r²SCAN+U gives orthorhombic LaFeO3 (Imma, orthorhombic) a nearest neighbours (Fe–O) of 2.00 Å and a nearest neighbours (La–O) of 2.38 Å. r²SCAN+rVV10 predicts that triclinic Eu(H2PO4)2 (P1, triclinic) has an electron effective mass of 0.50 electron masses. r2SCAN gives tetragonal La2Ir3PdAl4 (P-4m2, tetragonal) an interband ε2 (3 eV) of 12 and an interband ε2 (5 eV) of 6.8. r2SCAN predicts that kyanite-type Al2GeO5 has a bulk modulus of 176 GPa. r2SCAN gives Ta3Cr8In (P3m1) a states at the Fermi level of 0.55 per eV per atom. r²SCAN+rVV10 predicts that monoclinic Ba2CaLaS4 (P2/m, monoclinic) has an interband ε2 (3 eV) of 0.10 and an interband ε2 (5 eV) of 4.5. r²SCAN+rVV10 gives monoclinic Tl3YBi2Te6 (C2/m, monoclinic) an energy above hull of 6 meV/atom, a cohesive energy of 3.27 eV/atom, a density of 7.53 g/cm³ and a formation energy with spin-orbit coupling of -0.567 eV/atom. r2SCAN predicts that tetragonal Ca2IrCu (P4/mmm, tetragonal) has a field gradient Vzz (Ca) of -0.40 ×10²¹ V/m², a field gradient's asymmetry (Ca) of 0.00, a quadrupole coupling size (Ca) of 0.396 MHz, a highest NQR line (Ca) of 0.085 MHz, a field gradient Vzz (Cu) of -0.16 ×10²¹ V/m² and a field gradient's asymmetry (Cu) of 0.00. r²SCAN+rVV10 shifted to the HSE06 gap predicts that Na3RuCl7 (Cm) has a refractive index at 589 nm (at 12° from a) of 1.64, a refractive index at 589 nm (along b) of 1.75 and a refractive index at 589 nm (at 17° from c) of 1.91. r2SCAN predicts that pyrochlore Hg2Ru2O7 has a magnetic moment of 0.0 μB per atom. r2SCAN gives rhombohedral Ba2Pd5Au12 (R-3m, rhombohedral) a nearest neighbours (Pd–Au) of 2.73 Å, a nearest neighbours (Pd–Pd) of 2.73 Å and a nearest neighbours (Ba–Pd) of 3.29 Å. r²SCAN+U gives monoclinic PbNi3(P2O7)2 (P2_1/c, monoclinic) an electron mass (along b) of 25 m_e and an electron mass (along a) of 40 m_e. r²SCAN shifted to the HSE06 gap gives orthorhombic LaAuO2 (Immm, orthorhombic) a refractive index at 589 nm (along a) of 2.32, a refractive index at 589 nm (along b) of 2.71 and a refractive index at 589 nm (along c) of 2.37. r2SCAN predicts that Co3RhGa4 (Pmmm) has a mean Bader charge (Co) of -0.29 e, a mean Bader charge (Rh) of -0.79 e and a mean Bader charge (Ga) of 0.41 e. r2SCAN predicts that tetragonal Sr2In7Si (P-4m2, tetragonal) has a permittivity at 633 nm (ε1) of -0.22 and a permittivity at 633 nm (ε2) of 23. r2SCAN predicts that orthorhombic Lu2Mo3Si4 (Pnma, orthorhombic) has a states at the Fermi level per eV per atom of its element (Lu 5d) of 0.18, a states at the Fermi level per eV per atom of its element (Lu 4f) of 0.002, a states at the Fermi level per eV per atom of its element (Mo 4d) of 0.49 and a states at the Fermi level per eV per atom of its element (Si 3p) of 0.052. r2SCAN gives Zr3FeAl3Sn2 (P-62m) a bulk modulus of 108 GPa. r²SCAN+rVV10 shifted to the HSE06 gap predicts that monoclinic K3GeTe3 (C2/c, monoclinic) has a refractive index at 589 nm (along b) of 2.66, a refractive index at 589 nm (at 17° from c) of 2.89 and a refractive index at 589 nm (at 22° from a) of 3.09. HSE06 gives Cs3LaTm2Te6 (C2/m) (remark: 4f levels left out) a calculated least direct gap of 2.57 eV, a calculated band gap with spin-orbit coupling of 1.74 eV and a calculated least direct gap with spin-orbit coupling of 2.44 eV. r2SCAN predicts that tetragonal SrMgRh (P4/nmm, tetragonal) has a reflectance (450 nm) of 51 %, a reflectance (550 nm) of 57 %, a reflectance (633 nm) of 55 % and a reflectance (650 nm) of 55 %. r2SCAN gives orthorhombic CaMg6 (Pnma, orthorhombic) a mean Bader basin volume (Ca) of 17.9 Å³ and a mean Bader basin volume (Mg) of 20.2 Å³. r2SCAN gives Ca2GdTaO6 (Pc) an energy above hull of 4 meV/atom, a cohesive energy of 6.75 eV/atom, a density of 6.49 g/cm³ and a formation energy with spin-orbit coupling of -3.432 eV/atom. r2SCAN predicts that Y5GaS4 (I4/m) has a resistivity times mean free path along worst axis of 25.3 ×10⁻¹⁶ Ω m². r²SCAN+rVV10 predicts that InGaSe3 (Cc) has a shear modulus of 18.3 GPa, a Young's modulus of 46.6 GPa, a Poisson ratio of 0.27, a density of 5.23 g/cm³, a hydrostatic bulk modulus of 33.5 GPa and a universal anisotropy index of 1.4.